Formula  Method  Result
In0.875Ga0.125As0.4375P0.5625/In0.3125Al0.6875As on InP(001)  HSE06 with spin–orbit coupling  conduction band discontinuity ΔEc (positive if higher in the second layer) 0.693 eV; valence band discontinuity ΔEv (positive if higher in the first layer) 0.0769 eV; calculated bandgap of the first layer 0.939 eV; calculated bandgap of the second layer 1.71 eV
Ga0.875In0.125N–Ga0.625In0.375N heterointerface (substrate: Ga0.875In0.125N(0001))  HSE06 with spin–orbit coupling  conduction band discontinuity ΔEc (positive if higher in the second layer) -0.576 eV; calculated bandgap of the first layer 2.69 eV; calculated bandgap of the second layer 1.87 eV